Task: estimate the r2SCAN+rVV10 result for the (10-1) surface of SrBi4S7 in Cm.
Answer: surface energy γ 0.52 J/m²

Q: What does r2SCAN give for the (111) surface of Na2Pd2Sb in C2/c?
A: The surface energy γ is 0.71 J/m².

Q: What does r2SCAN give for the orthorhombic GaZnCsF₆ (0 1 1) surface in Imma, #74?
A: The surface energy γ is 0.51 J/m².

Q: What does r2SCAN+rVV10 give for the CdSb-type ZnAs (1 0 1) surface?
A: The surface energy γ is 0.76 J/m².

Task: estimate the r2SCAN result for the olivine YNaGeO₄ (0 1 0) surface (remark: may be polar).
Answer: surface energy γ 1.31 J/m²

Task: estimate the r2SCAN result for the (112) surface of W2CoB2 in Immm (no spin).
Answer: surface energy γ 3.28 J/m²

Q: What does r2SCAN give for the tetragonal Fe₄Nb₄Si₇ (1 0 1) surface in I4/mmm, #139?
A: The surface energy γ is 2.36 J/m².

Q: What does r2SCAN give for the monoclinic Sn₃SrSe₄ (1 1 0) surface in Pm, #6?
A: The surface energy γ is 0.32 J/m².